Calculated properties

Within r²SCAN+U, CoAg3F6 (space group P2_1/c) is found to have a largest site-resolved magnetic moment of 3.08 μ_B, a saturation magnetisation μ_0M_s of 0.00 T and an energy gain of the FM state over the most stable alternative spin configuration of -3.7 meV per magnetic atom.